Relaxed structures from a DFT study of N2H4 adsorbed on Mo(321) precovered with 1.2 PhEt per nm²

They can include metastable forms and reference structures, such as a clean host or a free molecule. Learned potentials proposed many of the starting structures, and made any amorphous part.

A slab (C16H24Mo99N2), relaxed in rev-vdW-DF2 with the first 45 atoms held:
141
Lattice="13.6343 0 0 -5.9991 12.2436 0 0 0 27.5" pbc="T T F"
Mo 0 0 6
Mo 2.363 1.36 6
Mo 4.727 2.721 6
Mo 7.09 4.081 6
Mo 9.453 5.442 6
Mo -1.818 6.802 6
Mo 0.545 8.162 6
Mo 2.909 9.523 6
Mo 5.272 10.883 6
Mo 9.271 0.291 6.841
Mo 11.635 1.652 6.841
Mo 0.364 3.012 6.841
Mo 2.727 4.373 6.841
Mo 5.09 5.733 6.841
Mo 7.453 7.093 6.841
Mo -3.818 8.454 6.841
Mo -1.454 9.814 6.841
Mo 0.909 11.175 6.841
Mo 4.908 0.583 7.683
Mo 7.272 1.943 7.683
Mo 9.635 3.304 7.683
Mo -1.636 4.664 7.683
Mo 0.727 6.025 7.683
Mo 3.09 7.385 7.683
Mo 5.454 8.745 7.683
Mo 7.817 10.106 7.683
Mo -3.454 11.466 7.683
Mo 0.545 0.875 8.525
Mo 2.909 2.235 8.525
Mo 5.272 3.595 8.525
Mo 7.635 4.956 8.525
Mo 9.998 6.316 8.525
Mo -1.272 7.677 8.525
Mo 1.091 9.037 8.525
Mo 3.454 10.397 8.525
Mo 5.817 11.758 8.525
Mo 9.817 1.166 9.366
Mo 12.18 2.526 9.366
Mo 0.909 3.887 9.366
Mo 3.272 5.247 9.366
Mo 5.636 6.608 9.366
Mo 7.999 7.968 9.366
Mo -3.272 9.328 9.366
Mo -0.909 10.689 9.366
Mo 1.454 12.049 9.366
Mo 3.095 0.109 10.219
Mo 5.459 1.474 10.213
Mo 7.81 2.841 10.212
Mo 10.178 4.195 10.213
Mo -1.088 5.554 10.217
Mo 1.28 6.912 10.223
Mo 3.641 8.282 10.206
Mo 5.999 9.638 10.218
Mo -5.271 11.003 10.219
Mo 3.48 3.129 11.034
Mo 5.837 4.5 11.038
Mo -0.705 8.568 11.039
Mo 1.661 9.932 11.041
Mo 12.386 0.424 11.065
Mo 1.112 1.781 11.075
Mo 8.189 5.858 11.091
Mo -3.058 7.219 11.073
Mo 4.012 11.3 11.084
Mo 10.368 2.058 11.842
Mo 8.014 0.707 11.924
Mo -0.907 3.435 11.909
Mo 1.454 4.76 11.877
Mo 3.842 6.13 11.87
Mo 6.198 7.516 11.929
Mo 8.562 8.881 11.907
Mo -2.72 10.216 11.881
Mo -0.346 11.557 11.863
Mo 3.646 0.987 12.743
Mo 6.018 2.353 12.733
Mo 1.846 7.767 12.728
Mo 8.371 3.703 12.789
Mo 10.736 5.044 12.775
Mo -0.501 6.432 12.786
Mo 4.18 9.182 12.783
Mo 6.571 10.517 12.795
Mo -4.694 11.864 12.777
Mo 12.86 1.283 13.494
Mo 1.584 2.626 13.461
Mo 3.999 4.053 13.523
Mo 8.733 6.701 13.484
Mo -2.581 8.053 13.469
Mo -0.173 9.492 13.541
Mo 4.557 12.18 13.466
Mo 2.171 10.741 13.643
Mo 6.349 5.291 13.654
Mo 6.111 0.323 14.227
Mo 8.601 1.524 14.255
Mo 10.921 2.91 14.274
Mo -0.288 4.352 14.314
Mo 2.027 5.541 14.315
Mo 4.32 7.107 14.257
Mo 6.784 8.316 14.251
Mo -4.499 9.699 14.252
Mo -2.172 10.997 14.294
C 5.198 4.229 15.595
C 1.046 9.817 15.63
H -2.027 5.67 15.7
H 5.455 3.184 15.792
C 3.764 4.56 15.833
C -0.408 10.081 15.844
C 6.287 5.176 15.858
H 1.359 8.794 15.865
C 2.067 10.841 15.872
C 5.863 6.575 16.055
C 1.573 12.222 16.058
H 7.843 3.738 16.198
N -1.549 4.871 16.17
C 3.45 5.954 16.22
H 3.776 9.576 16.173
C -0.792 11.462 16.211
H 3.208 3.768 16.347
C 6.208 0.221 16.447
N 11.066 3.833 16.354
H 6.657 7.262 16.425
H -0.934 9.275 16.368
H 8.328 0.7 16.45
H 8.311 5.418 16.508
C 4.52 6.892 16.455
H 4.063 11.267 16.538
C 7.487 4.688 16.645
C 3.317 10.458 16.645
H -1.758 11.613 16.722
H 10.203 4.22 16.763
H 2.523 6.134 16.789
H 5.93 1.169 16.917
H 11.454 3.123 16.986
H 4.322 7.818 16.994
H -1.165 5.188 17.072
C 7.178 4.502 18.137
C 3.026 10.196 18.129
H 6.362 3.776 18.279
H 2.32 9.358 18.251
H 6.865 5.451 18.599
H 2.574 11.079 18.609
H 8.058 4.132 18.689
H 3.949 9.948 18.676

A slab (C16H24Mo99N2), relaxed in rev-vdW-DF2 with the first 45 atoms held:
141
Lattice="13.6343 0 0 -5.9991 12.2436 0 0 0 27.5" pbc="T T F"
Mo 0 0 6
Mo 2.363 1.36 6
Mo 4.727 2.721 6
Mo 7.09 4.081 6
Mo 9.453 5.442 6
Mo -1.818 6.802 6
Mo 0.545 8.162 6
Mo 2.909 9.523 6
Mo 5.272 10.883 6
Mo 9.271 0.291 6.841
Mo 11.635 1.652 6.841
Mo 0.364 3.012 6.841
Mo 2.727 4.373 6.841
Mo 5.09 5.733 6.841
Mo 7.453 7.093 6.841
Mo -3.818 8.454 6.841
Mo -1.454 9.814 6.841
Mo 0.909 11.175 6.841
Mo 4.908 0.583 7.683
Mo 7.272 1.943 7.683
Mo 9.635 3.304 7.683
Mo -1.636 4.664 7.683
Mo 0.727 6.025 7.683
Mo 3.09 7.385 7.683
Mo 5.454 8.745 7.683
Mo 7.817 10.106 7.683
Mo -3.454 11.466 7.683
Mo 0.545 0.875 8.525
Mo 2.909 2.235 8.525
Mo 5.272 3.595 8.525
Mo 7.635 4.956 8.525
Mo 9.998 6.316 8.525
Mo -1.272 7.677 8.525
Mo 1.091 9.037 8.525
Mo 3.454 10.397 8.525
Mo 5.817 11.758 8.525
Mo 9.817 1.166 9.366
Mo 12.18 2.526 9.366
Mo 0.909 3.887 9.366
Mo 3.272 5.247 9.366
Mo 5.636 6.608 9.366
Mo 7.999 7.968 9.366
Mo -3.272 9.328 9.366
Mo -0.909 10.689 9.366
Mo 1.454 12.049 9.366
Mo 3.095 0.109 10.217
Mo 5.46 1.475 10.207
Mo 7.813 2.834 10.22
Mo 10.18 4.199 10.212
Mo -1.09 5.551 10.218
Mo 1.273 6.918 10.224
Mo 3.64 8.276 10.209
Mo 6.001 9.641 10.207
Mo -5.27 11.003 10.22
Mo 5.846 4.497 11.039
Mo 8.2 5.855 11.044
Mo -0.708 8.571 11.042
Mo 1.656 9.93 11.04
Mo 12.39 0.426 11.062
Mo 1.115 1.783 11.072
Mo 3.49 3.139 11.071
Mo -3.076 7.218 11.094
Mo 4.017 11.293 11.081
Mo 10.373 2.058 11.84
Mo 8.009 0.697 11.922
Mo -0.895 3.43 11.912
Mo 1.461 4.78 11.892
Mo 3.832 6.138 11.873
Mo 6.195 7.489 11.875
Mo 8.552 8.87 11.93
Mo -2.72 10.219 11.883
Mo -0.344 11.57 11.873
Mo 8.395 3.68 12.748
Mo 1.856 7.767 12.734
Mo 3.661 0.971 12.76
Mo 6.015 2.389 12.768
Mo 10.72 5.057 12.779
Mo -0.526 6.448 12.783
Mo 4.178 9.144 12.774
Mo 6.565 10.538 12.776
Mo -4.677 11.856 12.797
Mo 12.87 1.284 13.489
Mo 1.59 2.6 13.491
Mo 3.96 3.989 13.459
Mo 6.36 5.425 13.537
Mo -2.55 8.086 13.462
Mo -0.17 9.504 13.546
Mo 4.555 12.176 13.471
Mo 8.715 6.645 13.64
Mo 2.179 10.725 13.614
Mo 6.131 0.355 14.248
Mo 8.611 1.519 14.246
Mo 2.002 5.58 14.212
Mo 6.671 8.498 14.247
Mo 10.922 2.923 14.274
Mo -0.29 4.324 14.297
Mo 4.396 6.948 14.329
Mo -4.484 9.68 14.268
Mo -2.14 11.017 14.319
C 7.547 5.671 15.638
C 1.039 9.835 15.648
H -1.95 5.645 15.717
H 7.84 4.636 15.847
C 6.103 5.964 15.855
C 8.568 6.684 15.868
H 1.353 8.814 15.884
C -0.409 10.117 15.852
C 2.032 10.875 15.853
C 7.573 0.008 16.102
C 8.125 8.07 16.088
N -1.494 4.834 16.183
H 3.493 7.286 16.195
C 5.731 7.35 16.244
H 3.013 10.585 16.243
C -0.779 11.506 16.219
H 9.512 6.379 16.334
N 11.106 3.812 16.37
H 5.567 5.152 16.358
H -0.946 9.317 16.375
C 6.211 0.278 16.479
H 8.341 0.717 16.485
C 6.763 8.33 16.467
H 8.894 8.774 16.474
H -1.752 11.659 16.722
H 10.271 4.195 16.837
H 4.824 1.857 16.914
H 6.515 2.356 16.914
C 4.373 7.583 16.875
H 6.5 9.287 16.928
H 11.506 3.069 16.956
H 4.236 8.664 17.036
H -1.08 5.134 17.077
C 5.836 1.54 17.219
H 4.159 5.716 17.994
C 4.13 6.801 18.17
H 3.144 7.049 18.59
C 5.894 1.348 18.742
H 4.9 7.051 18.915
H 5.196 0.561 19.066
H 6.904 1.053 19.064
H 5.625 2.278 19.265

A slab (C16H24Mo99N2), relaxed in rev-vdW-DF2 with the first 45 atoms held:
141
Lattice="13.6343 0 0 -5.9991 12.2436 0 0 0 27.5" pbc="T T F"
Mo 0 0 6
Mo 2.363 1.36 6
Mo 4.727 2.721 6
Mo 7.09 4.081 6
Mo 9.453 5.442 6
Mo -1.818 6.802 6
Mo 0.545 8.162 6
Mo 2.909 9.523 6
Mo 5.272 10.883 6
Mo 9.271 0.291 6.841
Mo 11.635 1.652 6.841
Mo 0.364 3.012 6.841
Mo 2.727 4.373 6.841
Mo 5.09 5.733 6.841
Mo 7.453 7.093 6.841
Mo -3.818 8.454 6.841
Mo -1.454 9.814 6.841
Mo 0.909 11.175 6.841
Mo 4.908 0.583 7.683
Mo 7.272 1.943 7.683
Mo 9.635 3.304 7.683
Mo -1.636 4.664 7.683
Mo 0.727 6.025 7.683
Mo 3.09 7.385 7.683
Mo 5.454 8.745 7.683
Mo 7.817 10.106 7.683
Mo -3.454 11.466 7.683
Mo 0.545 0.875 8.525
Mo 2.909 2.235 8.525
Mo 5.272 3.595 8.525
Mo 7.635 4.956 8.525
Mo 9.998 6.316 8.525
Mo -1.272 7.677 8.525
Mo 1.091 9.037 8.525
Mo 3.454 10.397 8.525
Mo 5.817 11.758 8.525
Mo 9.817 1.166 9.366
Mo 12.18 2.526 9.366
Mo 0.909 3.887 9.366
Mo 3.272 5.247 9.366
Mo 5.636 6.608 9.366
Mo 7.999 7.968 9.366
Mo -3.272 9.328 9.366
Mo -0.909 10.689 9.366
Mo 1.454 12.049 9.366
Mo 3.091 0.121 10.218
Mo 5.46 1.471 10.221
Mo 7.822 2.834 10.217
Mo 10.172 4.202 10.214
Mo -1.094 5.554 10.214
Mo 1.276 6.912 10.216
Mo 3.642 8.272 10.221
Mo 6.004 9.642 10.202
Mo -5.271 11 10.215
Mo 5.847 4.488 11.043
Mo 8.202 5.855 11.04
Mo 1.655 9.927 11.029
Mo 4.024 11.296 11.04
Mo 12.375 0.419 11.08
Mo 1.116 1.786 11.064
Mo 3.479 3.141 11.076
Mo -3.081 7.219 11.09
Mo -0.696 8.579 11.073
Mo -0.905 3.418 11.844
Mo 8.016 0.68 11.869
Mo 10.374 2.07 11.93
Mo 1.457 4.793 11.91
Mo 3.82 6.117 11.88
Mo 6.205 7.486 11.866
Mo 8.56 8.873 11.929
Mo -2.709 10.243 11.903
Mo -0.358 11.579 11.878
Mo 8.381 3.709 12.75
Mo 4.202 9.122 12.715
Mo 3.673 0.982 12.779
Mo 6.023 2.347 12.758
Mo 10.728 5.063 12.797
Mo -0.539 6.406 12.771
Mo 1.857 7.788 12.78
Mo 6.546 10.547 12.773
Mo -4.697 11.88 12.792
Mo 12.919 1.293 13.461
Mo 1.59 2.645 13.494
Mo 3.951 3.986 13.464
Mo 6.374 5.424 13.547
Mo -2.537 8.066 13.487
Mo -0.223 9.411 13.465
Mo 2.182 10.839 13.513
Mo 8.72 6.663 13.637
Mo 4.532 12.087 13.636
Mo 6.661 8.511 14.237
Mo -4.49 9.688 14.25
Mo 6.192 0.116 14.293
Mo 8.501 1.649 14.262
Mo 10.965 2.875 14.26
Mo -0.355 4.27 14.272
Mo 2.074 5.712 14.314
Mo 4.387 6.896 14.31
Mo -2.137 11.063 14.252
C 7.575 5.751 15.613
C 3.378 11.015 15.627
H 0.337 7.05 15.674
H 7.865 4.726 15.845
C 6.125 6.041 15.845
H 3.67 9.976 15.798
C 1.944 11.319 15.825
C 8.624 6.744 15.863
C 4.403 12.016 15.856
C 8.155 8.136 16.048
C 9.976 1.15 16.113
C 7.595 0.469 16.197
N 0.8 6.25 16.156
C 5.772 7.428 16.223
H 5.384 11.694 16.217
N -0.234 5.226 16.34
H 10.193 5.34 16.284
H 1.378 10.522 16.319
H 5.602 5.242 16.385
H 8.926 8.848 16.428
C 8.621 1.445 16.487
H 10.756 1.84 16.498
H -2.98 7.037 16.498
C 6.801 8.408 16.451
H 6.641 0.627 16.732
H -1.102 5.631 16.718
C 9.834 6.311 16.675
H 4.822 7.59 16.757
H 6.55 9.364 16.919
H 0.13 4.525 16.995
H 7.3 3.01 17.14
H 1.178 6.571 17.06
H 9.019 3.439 17.159
C 8.307 2.623 17.372
C 9.525 6.218 18.176
H 8.697 5.518 18.364
H 9.229 7.198 18.58
H 10.401 5.869 18.749
C 8.388 2.25 18.861
H 7.67 1.454 19.106
H 9.394 1.886 19.118
H 8.165 3.121 19.495

A slab (C16H24Mo99N2), relaxed in rev-vdW-DF2 with the first 45 atoms held:
141
Lattice="13.6343 0 0 -5.9991 12.2436 0 0 0 27.5" pbc="T T F"
Mo 0 0 6
Mo 2.363 1.36 6
Mo 4.727 2.721 6
Mo 7.09 4.081 6
Mo 9.453 5.442 6
Mo -1.818 6.802 6
Mo 0.545 8.162 6
Mo 2.909 9.523 6
Mo 5.272 10.883 6
Mo 9.271 0.291 6.841
Mo 11.635 1.652 6.841
Mo 0.364 3.012 6.841
Mo 2.727 4.373 6.841
Mo 5.09 5.733 6.841
Mo 7.453 7.093 6.841
Mo -3.818 8.454 6.841
Mo -1.454 9.814 6.841
Mo 0.909 11.175 6.841
Mo 4.908 0.583 7.683
Mo 7.272 1.943 7.683
Mo 9.635 3.304 7.683
Mo -1.636 4.664 7.683
Mo 0.727 6.025 7.683
Mo 3.09 7.385 7.683
Mo 5.454 8.745 7.683
Mo 7.817 10.106 7.683
Mo -3.454 11.466 7.683
Mo 0.545 0.875 8.525
Mo 2.909 2.235 8.525
Mo 5.272 3.595 8.525
Mo 7.635 4.956 8.525
Mo 9.998 6.316 8.525
Mo -1.272 7.677 8.525
Mo 1.091 9.037 8.525
Mo 3.454 10.397 8.525
Mo 5.817 11.758 8.525
Mo 9.817 1.166 9.366
Mo 12.18 2.526 9.366
Mo 0.909 3.887 9.366
Mo 3.272 5.247 9.366
Mo 5.636 6.608 9.366
Mo 7.999 7.968 9.366
Mo -3.272 9.328 9.366
Mo -0.909 10.689 9.366
Mo 1.454 12.049 9.366
Mo 3.092 0.115 10.21
Mo 5.454 1.476 10.205
Mo 7.823 2.838 10.22
Mo 10.188 4.19 10.214
Mo -1.085 5.556 10.21
Mo 1.275 6.912 10.225
Mo 3.626 8.286 10.213
Mo 5.997 9.638 10.213
Mo -5.271 10.993 10.221
Mo 12.388 0.41 11.048
Mo 1.107 1.77 11.038
Mo -0.701 8.577 11.042
Mo 1.651 9.937 11.04
Mo 3.471 3.137 11.083
Mo 5.846 4.495 11.059
Mo 8.211 5.862 11.066
Mo -3.056 7.224 11.076
Mo 4.007 11.301 11.093
Mo 6.19 7.493 11.833
Mo 7.999 0.706 11.924
Mo 10.375 2.054 11.886
Mo -0.889 3.409 11.878
Mo 1.472 4.784 11.929
Mo 3.847 6.158 11.897
Mo 8.547 8.866 11.904
Mo -2.726 10.21 11.883
Mo -0.348 11.571 11.868
Mo 3.622 0.982 12.771
Mo 6.016 2.364 12.77
Mo 8.413 3.693 12.785
Mo 10.751 5.051 12.767
Mo -0.522 6.475 12.77
Mo 1.85 7.777 12.762
Mo 4.18 9.155 12.772
Mo 6.551 10.516 12.758
Mo -4.686 11.842 12.755
Mo 4.017 3.986 13.486
Mo 6.354 5.333 13.464
Mo 8.67 6.706 13.488
Mo -2.608 8.073 13.476
Mo -0.183 9.507 13.53
Mo 4.546 12.175 13.462
Mo 12.917 1.341 13.564
Mo 1.634 2.563 13.619
Mo 2.161 10.734 13.646
Mo 6.095 0.313 14.249
Mo 8.591 1.494 14.245
Mo -0.396 4.462 14.247
Mo 4.399 6.98 14.231
Mo 6.713 8.318 14.239
Mo 10.968 2.89 14.343
Mo 2.074 5.607 14.254
Mo -4.484 9.769 14.3
Mo -2.171 10.998 14.327
C 1.024 9.726 15.611
C 0.509 1.698 15.655
H 7.345 11.009 15.666
H 1.302 8.689 15.829
C -0.417 10.038 15.844
H 0.85 0.69 15.906
C -0.943 1.967 15.873
C 1.507 2.736 15.854
C 2.088 10.704 15.858
C 1.637 12.102 16.031
C 1.045 4.11 16.098
H 10.055 3.266 16.185
C -1.337 3.352 16.249
H 3.658 9.293 16.242
N 7.854 10.246 16.16
C -0.755 11.426 16.232
H 2.483 2.438 16.253
N 6.873 9.176 16.35
C 6.289 0.151 16.446
H 8.423 0.563 16.395
H 12.173 1.162 16.407
H -0.964 9.238 16.355
C -0.32 4.348 16.476
H 1.804 4.823 16.49
H 4.121 10.987 16.48
C 3.303 10.257 16.652
H 6.017 9.518 16.808
H -1.692 11.594 16.788
H 6.059 1.111 16.916
C 10.93 3.57 16.867
H -0.602 5.301 16.932
H 7.308 8.451 16.932
H 10.776 4.65 17.016
H 8.219 10.592 17.06
H 10.737 1.706 17.998
C 10.686 2.793 18.165
C 3.004 10.13 18.153
H 2.208 9.391 18.328
H 9.69 3.024 18.571
H 2.668 11.091 18.573
H 3.894 9.807 18.718
H 11.443 3.059 18.917
